PBEsol predicts that Ga3CuP2Te2 [P-4m2, no. 115] (in the CuIn3P2Te2 lattice) has a lowest optical phonon at the zone centre (negative if imaginary) of 54.61 cm⁻¹.
RPA@r2SCAN gives Co2LiIO6 [R3, no. 146] a formation energy of -0.9 eV/atom.
PBEsol+DMFT predicts that NiCu2Ir2 [R-3m, no. 166] has a largest lasting moment of a d shell in the paramagnet of 0.277 μB, a largest instantaneous moment of a d shell of 1.017 μB and a mass enhancement of the quasiparticles of 1.439.
WC predicts that B2NP [I-42d, no. 122] (+1% uniaxial deformation along [100]) has a theoretical band gap of 2.2 eV.